crystal; symmetry; case; theory; remark; result
dissociation of adsorbed HI into adsorbed H and I on Ru(0001) with 9.8 preadsorbed CO per nm²; -; supercell area of 1.02 nm²; rev-vdW-DF2; "this method missed its lab check on clean surfaces' barriers; any barrier to entering the layer is left out; the saddle is mainly another motion than the bond's breaking"; transition-state energy relative to the gas-phase reactant -0.59 eV
GaAs(110), with one OH on each top Ga and one H on each top As; -; band of the antisymmetric deformation of CH3 bonded to Si (6 modes per cell) at the reacting site after the step O-H* + SiMe3(NMe2) → O-SiMe3* + HNMe2, 1.4 nm² cell; rev-vdW-DF2; the product may have lower forms; harmonic vibrational frequency (intensity-weighted average) 1411 cm^-1
polar orthorhombic Hf0.5Zr0.5O2 (space group Pca2₁); -; (101) layer under equibiaxial strain of +1%, one Hf16Zr16O64 special quasi-random cell, domain-wall-free switching through Pbcm with oxygen displaced across the cation layers; r2SCAN meta-GGA; "the same calculation in r2SCAN+rVV10 missed its lab check; real films switch at far lower fields"; "intrinsic coercive field for forward switching, from the steepest slope of the energy path 17.6 MV/cm; Ec,int from the path's maximum slope, backward direction 17.5 MV/cm"
Ru(acac)(CO)2 adsorbed on Al/Ru-terminated RuAl(110); -; acac: acetylacetonate; rev-vdW-DF2; this method missed its lab check; formation energy relative to Ru(s), CH4(g), H2O(g) and H2(g) 6.32 eV
ferroelectric Pca2_1 Hf0.5Zr0.5O2(001) film sandwiched between Ti-terminated TiN(111) electrodes under short-circuit conditions; -; 8 cation planes thick, ordered alloy, rock-salt TiN strained to fit the film, abrupt single-domain model, polarization counted from cubic fluorite, with 1/2 O removed for each outermost cation at its top interface; r²SCAN+rVV10; "not checked against measurements; such voltages were far off in lab checks, mostly with the wrong sign"; Vbi at D = 0 (top electron barrier minus bottom) 0.11 V
a-InGaZnO4; -; "O atom (bonded to 3 In and 1 Zn; to 2 In and 2 Zn without the defect; 2.92 Å from the defect) at an O vacancy with one H 4.2 Å away (charge -1; as H on metal; the missing O was bonded to 2 In, 1 Ga and 1 Zn; the metals nearest to the vacant site are In at 1.6 Å, In at 2.0 Å, Zn at 2.2 Å, Ga at 3.3 Å and Ga at 3.4 Å)"; LAK on r²SCAN geometries; "such values missed their lab check; a learned potential made the glass; metals trap two of the electrons, and in HSE06 such forms are almost never as stable as charge +1"; electric quadrupole coupling constant C_Q of the O-17 nucleus -2.24 MHz
intermediate in the gas-phase ligand metathesis Ti(CH3)3Br + Al(CH3)3 → Ti(CH3)4 + Al(CH3)2Br; -; multiplicity 1, old and new bonds coexisting, off-pathway; ωB97X-D3(BJ); -; "entropy difference ΔS vs. free reactants (298 K, 1 bar) -202.5 J/(mol K); r_Ti–Al (extra reactant–reactant bond) 2.78 angstrom; Mayer bond order of the extra titanium–aluminum bond connecting the two reactant fragments 0.17; r_Ti–C (extra reactant–reactant bond) 2.87 angstrom; Mayer bond order of the extra titanium–carbon bond connecting the two reactant fragments 0.17; Hirshfeld partial charge summed over the first reactant's atoms -0.01 e"
the reaction NiCp(NO)* → Ni(cyclo[CCHCHCHCH])(NO)* + H* on Al/Ni-terminated NiAl(110) precovered with 12.8 Al per nm²; -; 0.94 nm² cell; harmonic transition-state theory on optB88-vdW//rev-vdW-DF2; "the same calculation in rev-vdW-DF2 missed its lab check on clean surfaces' barriers; the surface itself rearranges; the barrier may be too low, as DFT didn't follow the whole path; may be too fast, as any rise to the separated fragments isn't counted"; "log₁₀ of the forward rate constant kf (s⁻¹) at 200 °C -4.6; log₁₀ of the forward rate constant kf (s⁻¹) at 300 °C -1.6; log₁₀ of the forward rate constant kf (s⁻¹) at 400 °C 0.5; reactive sticking coefficient at 300 °C (log10) 0.0"
A-type La2O3; -; Si-vacancy pair (Si_La–V_La), charge -2, C1 but nearly Cs symmetry, atom: the defect's Si, with 4 O as neighbours; r2SCAN meta-GGA; -; "largest eigenvalue of the on-site force-constant matrix (all other atoms held fixed) 44.6 eV/Å²; intermediate principal value of the onsite force-constant tensor Φii (all other atoms clamped) 39.2 eV/Å²; lowest eigenvalue of the single-atom Hessian (all other atoms frozen) 35.3 eV/Å²"
Si dangling bond back-bonded to one Ge, one O and one Si near the interface of HfO2/SiO2 on Si0.5Ge0.5(001) pseudomorphically strained to Si; -; 0.4 Å into the Si0.5Ge0.5 from interface 4, the lower (001) face of Si0.5Ge0.5 against SiO2, total charge 0, reaction: among the atoms of Si• + HF, a step that breaks Hf-F and forms Si-F; HSE06 hybrid DFT; "one path at one site in one model; the reactants have a lower arrangement; the products have a lower arrangement; not checked against measurements"; reaction energy 0.81 eV
β-Ga2O3 (C2/m) with 8.33% Mn occupancy of the Ga sublattice (N_Mn = 3.2×10²¹ cm⁻³); -; periodic neutral impurity centers of C1h symmetry, 6 O in the first coordination shell, pristine r2SCAN lattice vectors, non-SOC calculation; LAK on r²SCAN geometries; "not checked against measurements; another form is close in energy, and other methods may prefer it"; "theoretical mean energy of the 2nd-lowest spin-majority impurity band within the band gap above the VB edge 2.82 eV; theoretical bottom of the second-lowest in-gap impurity band in the majority-spin channel, referenced to the valence band maximum 2.62 eV; theoretical upper edge of the second-lowest majority-channel impurity band within the gap, above the valence-band edge 2.92 eV; occupation of the second majority-spin in-gap impurity band counted up from the lowest 0.0 %; Mn site projection of the second-lowest spin-majority in-gap defect band 66 %; contribution from atoms neighbouring the Mn impurity to the second-lowest-lying majority-spin defect band in the gap 26 %"
P diffusion along the Σ5(210)[001] symmetric tilt GB in bcc Mo; -; -; DFT (PBEsol); "the same calculation in r2SCAN missed its lab check; may depend on the cell's width"; E_seg relative to the most stable bulk Mo site (negative = bound) -2.29 eV
amorphous In-Ga-Zn-O (In:Ga:Zn = 1:4:1); -; "O atom (neighbours Ga at 1.93 Å (which has 4 O), Ga at 1.94 Å (4 O), In at 2.33 Å (5 O), In at 2.41 Å (5 O); 2.8 Å from the defect) at an O vacancy (charge +2; the missing O was bonded to 3 Ga; nearest metals Ga at 1.7 Å, Ga at 2.3 Å, Ga at 2.3 Å, Ga at 3.4 Å and Ga at 3.6 Å)"; r2SCAN meta-GGA; "such values missed their lab check; a learned potential made the glass; the sign means little, as η is near 1"; "electric quadrupole coupling constant C_Q of the O-17 nucleus -2.10 MHz; EFG asymmetry parameter η 0.94"
alpha-quartz SiO2; P3221; Al on Si's site next to Ge on Si's site, net spin 2 μB at charge +1 and 1 μB at charge 0, in a metastable form at charge +1; DD-r²SCAN; the pair isn't bound at some charges; "ΔQ (+1/0) 2.44 amu^½ Å; maximum ionic displacement between the +1 and 0 charge states 0.18 angstrom"
ZrSiO4; I41/amd; Mo on Zr's site; r2SCAN meta-GGA; the spin is unsure; "unpaired electron count at charge +2 0.0; unpaired electron count at charge +1 1; unpaired electron count at charge 0 2; unpaired electron count at charge -1 3; local magnetic moment on the Mo atom in charge state +1, within its PAW sphere 0.87 μB; local magnetic moment on the Mo atom in charge state 0, within its PAW sphere 1.73 μB"
amorphous In-Zn mixed oxide with a molar In-to-Zn ratio of 1:3; -; "In atom (bonded to 6 O; 2.78 Å from the defect) at an O vacancy holding one H (charge -1; as H on metal; the missing O was bonded to 1 In and 3 Zn; nearest metals In at 1.5 Å, Zn at 1.8 Å, Zn at 1.9 Å, Zn at 2.2 Å and In at 3.3 Å)"; LAK on r²SCAN geometries; "such values missed their lab check, which had only other elements; a learned potential made the glass; it may ionize in a larger cell; metals trap two of the electrons, and in HSE06 such forms are almost never as stable as charge +1"; quadrupole coupling constant C_Q of ¹¹⁵In 68 MHz